First-principles data

Task: estimate the DFT (r2SCAN) result for perovskite KVF3 in Pm-3m.
Answer: D_calc 3.48 g/cm3, energy relative to competing phases -17 meV/atom and atomisation energy per atom 4.72 eV atom⁻¹

Q: What does DFT (r2SCAN) give for Mg2HgF6 in P-31m?
A: The D_calc is 5.28 g/cm3, the energy relative to competing phases is 35 meV/atom and the atomisation energy per atom is 4.08 eV atom⁻¹.

Q: What does DFT (r2SCAN) give for Mo4BeC2 in Cmcm?
A: The D_calc is 8.44 g/cm3, the energy relative to competing phases is 72 meV/atom, the atomisation energy per atom is 6.04 eV atom⁻¹ and the DOS at E_F is 0.48 per eV per atom.

Task: estimate the DFT (r2SCAN) result for CaGd4ON4 in I4/m.
Answer: D_calc 8.10 g/cm3, energy relative to competing phases 36 meV/atom and atomisation energy per atom 6.05 eV atom⁻¹

Task: estimate the r2SCAN+rVV10 result for AgHgAsS3 in Cc.
Answer: D_calc 6.05 g/cm3, energy relative to competing phases 2 meV/atom and atomisation energy per atom 2.90 eV atom⁻¹
In the lab, it shows a density of 6.11 g/cm³ (laffittite).

Q: What does DFT (PBEsol) give for antiperovskite Er3InN?
A: The D_calc is 10.13 g/cm3, the energy relative to competing phases is -114 meV/atom and the DOS at E_F is 0.36 per eV per atom.

Q: What does DFT (r2SCAN) give for BiWSbO6 in C2?
A: The D_calc is 7.99 g/cm3, the energy relative to competing phases is 13 meV/atom and the atomisation energy per atom is 5.12 eV atom⁻¹.

Task: estimate the DFT (r2SCAN) result for urea (CH4ON2) in P-42_1m.
Answer: D_calc 1.37 g/cm3, energy relative to competing phases -2 meV/atom and atomisation energy per atom 4.22 eV atom⁻¹

Q: What does DFT (r2SCAN) give for Zn5TeSe4 in I-4m2?
A: The D_calc is 5.37 g/cm3, the energy relative to competing phases is 15 meV/atom and the atomisation energy per atom is 2.75 eV atom⁻¹.

Task: estimate the DFT (r2SCAN) result for Rb3ScV2O8 in P-3m1.
Answer: D_calc 3.83 g/cm3, energy relative to competing phases -26 meV/atom and atomisation energy per atom 5.51 eV atom⁻¹

Task: estimate the hybrid DFT (HSE06) result for Al11O15N in P1.
Answer: D_calc 3.70 g/cm3 and energy relative to competing phases 51 meV/atom

Task: estimate the r2SCAN+rVV10 result for BeCdSn2Sb4 in I-42m.
Answer: D_calc 5.69 g/cm3, energy relative to competing phases 8 meV/atom and atomisation energy per atom 2.95 eV atom⁻¹